Computed values

Compound & Space group & Functional & Screening parameter [Å⁻¹] \\
\hline
AlPO4 & Fmmm & a fit to the RPA's screening (on r2SCAN's bands) & 1.24 \\